Simulation summary

Task: estimate the DFT (r2SCAN) result for the (01-18) surface of SrGa2O(BO3)2 [R-3c].
Answer: surface energy σ 0.7 J/m^2

Q: What does r2SCAN+rVV10 give for a (010) slab of monoclinic Na2GeS3 [#14]?
A: The surface energy σ is 0.3 J/m^2.

Q: What does DFT (r2SCAN) give for a (102) slab of tetragonal silver aluminum telluride [#122]?
A: The surface energy σ is 0.4 J/m^2.

Q: What does DFT (r2SCAN) give for a (221) slab of tetragonal ZrZn2Sn [#123]?
A: The surface energy σ is 1.1 J/m^2.

Task: estimate the DFT (r2SCAN) result for a (110) slab of wolframite-type magnesium molybdate.
Answer: surface energy σ 0.7 J/m^2

Task: estimate the DFT (r2SCAN) result for the (101) surface of NaReO4 [I41/a].
Answer: surface energy σ 0.2 J/m^2

Task: estimate the DFT-LDA result for a (001) slab of tetragonal Nb3S2 [#139].
Answer: surface energy σ 0.2 J/m^2

Task: estimate the r2SCAN+rVV10 result for a (10-1) slab of monoclinic GaSn16(BF4)7F28 [#8].
Answer: surface energy σ 0.2 J/m^2

Task: estimate the DFT (r2SCAN) result for a (110) slab of cubic Sc3Al5O12 [#230].
Answer: surface energy σ 2.2 J/m^2

Task: estimate the r2SCAN+rVV10 result for the (001) surface of Zn2SiSe4 [I-4].
Answer: surface energy σ 0.6 J/m^2

Q: What does DFT (r2SCAN) give for a (221) slab of tetragonal TiMo2B2 [#127]?
A: The surface energy σ is 3.3 J/m^2.

Task: estimate the DFT (r2SCAN) result for a (001) slab of orthorhombic NaLi6Au5 [#71].
Answer: surface energy σ 0.6 J/m^2